DFT results

## gaseous MoOFCl⁺, doublet, cation of: chlorofluorooxomolybdenum
ωB97X-D3(BJ) results
zero point energy (ZPE): 0.190 eV

## gaseous SnMe3F⁻, doublet, anion of: fluorotrimethyltin
ωB97X-D3(BJ) results
remark: the ion is at best metastable
zero point energy (ZPE): 2.902 eV

## gaseous Sb(SiMe3)⁻, doublet, anion of: (trimethylsilyl)antimony
ωB97X-D3(BJ) results
zero point energy (ZPE): 3.014 eV

## gaseous WCl⁻, quintet, anion of: tungsten monochloride
ωB97X-D3(BJ) results
zero point energy (ZPE): 0.019 eV
harmonic frequency ωe: 300 cm⁻¹

## gaseous Ta(OH)3⁻, doublet, anion of: trihydroxotantalum
ωB97X-D3(BJ) results
remark: the ion is at best metastable
zero point energy (ZPE): 0.985 eV
minimum harmonic frequency ω_min: 65 cm⁻¹
highest harmonic frequency: 3760 cm⁻¹

## gaseous InMePh⁺, singlet, cation of: methyl(phenyl)indium
ωB97X-D3(BJ) results
zero point energy (ZPE): 3.468 eV

## gaseous InEt(hmds)⁻, singlet, anion of: (bis(trimethylsilyl)amido)(ethyl)indium
ωB97X-D3(BJ) results
zero point energy (ZPE): 7.940 eV

## gaseous MoBr2(CO)2⁻, doublet, anion of: dibromodicarbonylmolybdenum
ωB97X-D3(BJ) results
zero point energy (ZPE): 0.483 eV
minimum harmonic frequency ω_min: 52 cm⁻¹
highest harmonic frequency: 2006 cm⁻¹

## gaseous Pb(OH)3⁺, singlet, cation of: trihydroxolead
ωB97X-D3(BJ) results
zero point energy (ZPE): 1.086 eV
minimum harmonic frequency ω_min: 90 cm⁻¹
highest harmonic frequency: 3780 cm⁻¹

## gaseous ZnEt(nPr)⁺, doublet, cation of: ethyl(propyl)zinc
ωB97X-D3(BJ) results
zero point energy (ZPE): 4.236 eV

## gaseous Fe(CO)(NO)⁻, singlet, anion of: carbonyl(nitrosyl)iron
ωB97X-D3(BJ) results
zero point energy (ZPE): 0.374 eV
minimum harmonic frequency ω_min: 43 cm⁻¹
highest harmonic frequency: 1890 cm⁻¹

## gaseous Al(NH3)⁺, singlet, cation of: amminealuminium
ωB97X-D3(BJ) results
zero point energy (ZPE): 1.029 eV
minimum harmonic frequency ω_min: 342 cm⁻¹
highest harmonic frequency: 3533 cm⁻¹